## Fe$_5$Co$_3$(100) surface (space group I4/mmm), 9.9 Å film
PBEsol results
remark: doubtful
spin polarization near E$_F$: -47.78 %

## Ni3Sn-type Ni$_3$In, Y incorporated on the In sublattice, 1 in 6
PBEsol results
remark: doubtful: the average over energy may be far from the value at the Fermi level itself, and can even change the other way
spin polarization near E$_F$: -16.25 %

## Fe$_{11}$Si$_5$ (space group Pm-3m)
HSE06 results
remark: doubtful: the average over energy may be far from the value at the Fermi level itself, and can even change the other way
spin polarization near E$_F$: -40.20 %

## EuCdPb (space group P6$_3$mc)
PBEsol results
spin polarization near E$_F$: 92.27 %
highest spin magnetic moment among all atomic sites: 6.887 μ_B

## Y$_2$CoZn(110) surface (space group P4/mmm), 4.8 Å film
HSE06 results
spin polarization near E$_F$: -9.27 %
highest spin magnetic moment among all atomic sites: 1.754 μ_B

## Sr$_2$FeNiO$_6$ (space group Fm-3m), neutral vacancy on the Ni sublattice, 40-atom cell
r2SCAN results
remark: doubtful
spin polarization near E$_F$: -39.44 %

## MnAu3 (space group P63/mmc), (0001) surface, 11.7 Å film
LDA (VWN) results
remark: not the ground state; doubtful
spin polarization near E$_F$: -41.98 %

## Pt$_3$AgCu$_8$, slab cut parallel to the (001) plane, about 13 Å thick ({111} on the underlying cubic axes), with Ni for the outermost Cu
HISS results
spin polarization near E$_F$: 2.15 %

## RbWCl$_6$ (space group R-3m), Mn incorporated on the W sublattice, 1 in 4
r2SCAN+rVV10 results
spin polarization near E$_F$: 83.68 %
net μ$_{spin}$ per cell: 5 μ_B
highest spin magnetic moment among all atomic sites: 3.009 μ_B

## UFe3B2 (space group P6/mmm), V_U^0, 36-atom host supercell
r2SCAN results
remark: doubtful
spin polarization near E$_F$: -44.98 %
net μ$_{spin}$ per cell: 1.968 μ_B
highest spin magnetic moment among all atomic sites: 1.993 μ_B

## CoNi$_2$InSb (space group P-6m2), Sn incorporated on the In sublattice, 1 in 6
r2SCAN results
spin polarization near E$_F$: -20.36 %
highest spin magnetic moment among all atomic sites: 0.627 μ_B

## PuNiC$_2$ (space group Amm2), S incorporated on the C sublattice, 25% S
TM results
spin polarization near E$_F$: 77.24 %
net μ$_{spin}$ per cell: 9.909 μ_B
highest spin magnetic moment among all atomic sites: 4.855 μ_B

## Co$_4$PdNi(11-20) surface (space group P3m1), 5.1 Å film
r2SCAN results
remark: doubtful
spin polarization near E$_F$: -62.65 %

## HfTi$_3$VN$_5$ (space group R3m), Mn incorporated on the vanadium sublattice, 1 in 4
r2SCAN+rVV10 results
spin polarization near E$_F$: 16.21 %
highest spin magnetic moment among all atomic sites: 3.925 μ_B

## NaFeP(101) surface (space group P4/nmm), 9.8 Å film
WC results
remark: doubtful: the result may owe much to the strain of another method's geometry
spin polarization near E$_F$: -31.86 %

## FeCo$_5$Ga$_6$(001) surface (space group Immm), 6.0 Å film
r2SCAN results
remark: doubtful
spin polarization near E$_F$: -30.59 %

## MgRuO4, (001) film, about 10 Å thick (on the ordered crystal's own axes), with S for the outermost O
r2SCAN results
spin polarization near E$_F$: -69.63 %
highest spin magnetic moment among all atomic sites: 1.883 μ_B

## Pd$_8$CrCu$_{23}$ (space group P4/mmm)
r2SCAN results
remark: doubtful
spin polarization near E$_F$: 15.17 %

## Y$_3$RhO$_7$ (space group C222$_1$)
PBEsol results
remark: doubtful
spin polarization near E$_F$: -47.69 %

## LaSnO, (100) film, about 10 Å thick (on the ordered crystal's own axes), with Gd for the outermost La
HSE06 results
spin polarization near E$_F$: -0.48 %
highest spin magnetic moment among all atomic sites: 6.907 μ_B

## FeAl(001) surface (space group Imma), 16.3 Å film
MS-PBEl results
spin polarization near E$_F$: -30.23 %
highest spin magnetic moment among all atomic sites: 2.464 μ_B

## Zr$_4$V$_3$N$_7$ (space group R3m), S incorporated on the N sublattice (site 7 of 7), 4.76% S
r2SCAN results
remark: doubtful
spin polarization near E$_F$: 27.78 %
highest spin magnetic moment among all atomic sites: 1.752 μ_B

## L12 MnPd3 (space group Pm-3m), neutral Pd-on-Mn antisite, 32-atom cell
HISS results
remark: doubtful
spin polarization near E$_F$: -40.94 %
net μ$_{spin}$ per cell: 38.2 μ_B

## CrRuIrGa(110) surface (space group F-43m), 4.2 Å film
BEEF-vdW results
remark: not the ground state
spin polarization near E$_F$: 25.26 %
highest spin magnetic moment among all atomic sites: 0.675 μ_B